DFT results

## Ru2BaSi2 (I4/mmm, #139)
r2SCAN results
zz component of the Ba electric-field-gradient tensor in its principal axis system: -16.6 ×10²¹ V/m²
EFG asymmetry parameter η at the Ba site: 0.00
magnitude of the Ba quadrupole coupling constant: 94.9 MHz
highest Ba NQR frequency: 47.4 MHz
zz component of the Ru electric-field-gradient tensor in its principal axis system: 8.93 ×10²¹ V/m²
EFG asymmetry parameter η at the Ru site: 0.00

## BiCdBaK2Sb (Pmc21, #26)
r2SCAN+rVV10 results
cell volume per atom: 36 Å³/atom

## EuRbPS4 (P21/m, #11)
r2SCAN+rVV10 results
opposite-spin valence band edge below the VBM: 2.45 eV
energy of the other spin channel's band edge above the conduction band minimum: 0.01 eV

## ZnMnCaH6 (P63/mmc, #194)
r2SCAN results
Mn 3d PDOS per atom integrated over occupied states: 6.2
occupied Mn 3d band centre relative to the VBM: -2.13 eV
Zn 3d PDOS per atom integrated over occupied states: 10
occupied Zn 3d band centre relative to the VBM: -8.00 eV
H 1s PDOS per atom integrated over occupied states: 1.4
occupied H 1s band centre relative to the VBM: -5.71 eV

## SnLa4GeN (Cmcm, #63)
r2SCAN results
⟨q_Bader⟩(La): 1.45 e
⟨q_Bader⟩(Sn): -1.99 e
⟨q_Bader⟩(Ge): -2.01 e
⟨q_Bader⟩(N): -1.79 e

## AlZn16Zr2 (R3m, #160)
r2SCAN results
free-carrier plasma energy without interband screening: 3.84 eV
lowest principal unscreened plasma frequency: 3.66 eV
lowest plasmon energy ħω_pl: 13.35 eV
solar absorptance α_s (opaque): 41 %
light transmittance τ_v of a 10 nm layer: 15 %
hyperbolic bandwidth: 0.00 eV

## Na3B3O7H2 (Pnma, #62)
r2SCAN results
r2SCAN band gap without spin-orbit coupling: 5.21 eV

## PdCo2Zr2Hf5 (P4/mbm, #127)
r2SCAN results
magnitude of the Co quadrupole coupling constant: 83.6 MHz
highest Co NQR frequency: 17.8 MHz
zz component of the Pd electric-field-gradient tensor in its principal axis system: 4.06 ×10²¹ V/m²
EFG asymmetry parameter η at the Pd site: 0.00
magnitude of the Pd quadrupole coupling constant: 64.8 MHz
highest Pd NQR frequency: 19.4 MHz

## Ti8PtAu3 (P4/mmm)
r2SCAN results
⟨q_Bader⟩(Pt): -1.74 e
⟨q_Bader⟩(Au): -1.40 e

## InAg5F8 (C2/m, #12)
r2SCAN results
average electron effective mass: 0.49 m_e

## RuCsH2F8 (C2/m, #12)
HSE06 results
computed E_gap: 3.8 eV

## BiSn2In8 (C2/m, #12)
r2SCAN results
hyperbolic bandwidth: 0.00 eV
average interband ε₂ between 800 and 2500 nm: 91

## Ba2YCu4O8 (Cmmm)
r2SCAN results
interband imaginary permittivity ε″ at 3 eV: 2.0
interband imaginary permittivity ε″ at 5 eV: 1.9

## RhZnF6 (R-3, #148)
r2SCAN results
average volume of zinc atoms by Bader partitioning: 8.4 Å³
average volume of rhodium atoms by Bader partitioning: 10.4 Å³
average volume of fluorine atoms by Bader partitioning: 13.2 Å³

## Cs8SI3Cl3 (R-3m, #166)
r2SCAN+rVV10 results
minimum Cs–S interatomic distance: 3.32 Å
minimum Cs–Cl interatomic distance: 3.50 Å
minimum Cs–I interatomic distance: 3.82 Å

## BiCa (C2/m, #12)
r2SCAN+rVV10 results
average interband ε₂ between 800 and 2500 nm: 7.4